Calculated properties

DFT (r2SCAN) gives GeIrMo6 (Pm-3) a r2SCAN logarithmically averaged phonon energy ħω_log of 18.7 meV, a λL (clean limit) of 65 nm, a coherence length ξ of the defect-free superconductor calculated with the r2SCAN functional of 1129 nm and a λ⟨ω²⟩ (r2SCAN) of 187 meV².